DFT results

- AlH(CH3)2* → Al(CH3)2* + H* on Al/Co-terminated CoAl(110) with 6.6 preadsorbed CH3 per nm², 0.91 nm² cell: harmonic transition-state theory on optB88-vdW//rev-vdW-DF2 (remark: the same calculation in rev-vdW-DF2 missed its lab check on clean surfaces' barriers; the layer rearranges into a higher form than its reference, and a lower one may exist) log10 of the forward rate constant in s⁻¹ (200 °C) 11.2, log10 of the forward rate constant in s⁻¹ (300 °C) 11.4, log10 of the forward rate constant in s⁻¹ (400 °C) 11.6
- reaction of adsorbed ZrF4 with adsorbed AlI2 to adsorbed AlFI2 and adsorbed ZrF3 on Al-terminated D0₂₃-ZrAl3(110): harmonic transition-state theory on RPBE//rev-vdW-DF2 log10 of the forward rate constant in s⁻¹ (200 °C, per site at unit coverages) 6.8, log10 of the forward rate constant in s⁻¹ (300 °C, per site at unit coverages) 8.0, log10 of the forward rate constant in s⁻¹ (400 °C, per site at unit coverages) 8.8, log10 of the backward rate constant in s⁻¹ (300 °C, per site at unit coverages) 10.8